DFT results

## CaTlSCl, 2D sheet, parallel-stacked bilayer, Tl on top of S
DFT-LDA results
remark: doubtful
electron affinity χ: 6.22 eV

## GaAlSeS, sheet, two layers, turned 180°, Se over S
PBEsol+D3(BJ) results
remark: doubtful
electron affinity χ: 3.67 eV

## NiO2, 2D sheet, bilayer, 0° twist, O over deeper-lying O
TASK results
electron affinity χ: 6.94 eV

## PbZnSeTe, sheet, two layers, parallel, Se over Zn
rVV10 results
remark: doubtful
electron affinity χ: 4.58 eV

## NpO2F2, 2D sheet, parallel-stacked bilayer, O on top of F
HSE03 results
electron affinity χ: 6.24 eV

## CdBr2, 2D sheet
HSE06@PBE results
electron affinity χ: 3.56 eV

## LaFI2, sheet, two layers, parallel, I over La
HSE12 results
electron affinity χ: 3.26 eV

## MgSnSi2O6, 2D sheet
DFT-LDA results
remark: doubtful
electron affinity χ: 1.15 eV

## PbAt2, sheet, two layers, turned 180°, At over At
TPSS results
electron affinity χ: 3.78 eV

## ordered Sn0.5Ge0.5Te, 2D sheet, parallel-stacked bilayer, Sn on top of Te
mTASK results
remark: doubtful
electron affinity χ: 4.51 eV

## ordered GaTe0.5Se0.5, 2D sheet, two monolayers stacked with a 180° twist, selenium above gallium
r2SCAN+D3(BJ) results
remark: doubtful
electron affinity χ: 3.66 eV

## SiS2, sheet, two layers, parallel, S over a deeper S
rVV10 results
electron affinity χ: 5.26 eV

## NbS2H, 2D sheet, bilayer, parallel stacking, S over S
TASK results
electron affinity χ: 4.09 eV

## Sb2SSe2, sheet, two layers, parallel, Se over Se
DFT-LDA results
electron affinity χ: 4.92 eV

## InGaSe2, sheet, two layers, turned 180°, Se over a hollow
r2SCAN+D3(BJ) results
remark: doubtful
electron affinity χ: 4.10 eV

## SnHgSe2, 2D sheet, two monolayers stacked with a 180° twist, selenium above tin
r2SCAN+D3(BJ) results
remark: doubtful
electron affinity χ: 4.21 eV

## ZrSeHI, 2D sheet, parallel-stacked bilayer, Se on top of Zr
vdW-DF-cx results
remark: doubtful
electron affinity χ: 2.67 eV

## CrSCl, sheet
LAK results
remark: doubtful
electron affinity χ: 4.88 eV

## VSe2H, sheet, two layers, parallel, Se over Se
r2SCAN meta-GGA results
electron affinity χ: 4.38 eV

## Po3Bi2, 2D sheet, double layer, interlayer rotation 180°, Po over a subsurface Po site
r2SCAN+rVV10 results
electron affinity χ: 4.46 eV

## BSe, 2D sheet, bilayer, 180° twist, Se on top of Se
DFT-LDA results
electron affinity χ: 3.30 eV

## Sc2Se3, 2D sheet, parallel-stacked bilayer, Se on top of Sc
DFT-LDA results
electron affinity χ: 5.17 eV

## Ca2In2S5, sheet, two layers, turned 180°, S over S
HSE12 results
electron affinity χ: 4.32 eV

## Po2Bi2S, 2D sheet, bilayer, parallel stacking, Po over Po
HSE06+D3 results
electron affinity χ: 4.24 eV

## Te2Se, sheet, two layers, parallel, Te over Te
rVV10 results
remark: doubtful: a label or description may not fit the structure that was computed
electron affinity χ: 5.57 eV

## ordered AgBr0.5I0.5, 2D sheet, two monolayers stacked with a 180° twist, iodine above silver
rev-vdW-DF2 results
remark: doubtful
electron affinity χ: 5.07 eV

## Sb2S2Te, 2D sheet, parallel-stacked bilayer, S on top of Te
DFT (PBEsol) results
electron affinity χ: 4.79 eV

## HfSSe, 2D sheet, two monolayers stacked with a 180° twist, selenium above sulfur
r2SCAN+D3(BJ) results
remark: doubtful
electron affinity χ: 4.96 eV

## GaSe, 2D sheet, bilayer, parallel stacking, Se over Se
r2SCAN+D4 results
electron affinity χ: 3.74 eV

## SiP, 2D sheet, parallel-stacked bilayer, P on top of Si
HSE06+D3 results
electron affinity χ: 4.37 eV

## LuOBr, sheet, two layers, parallel, Br over O
vdW-DF-C09 results
electron affinity χ: 3.45 eV

## PbSnSe2, 2D sheet
DFT-LDA results
remark: doubtful
electron affinity χ: 5.18 eV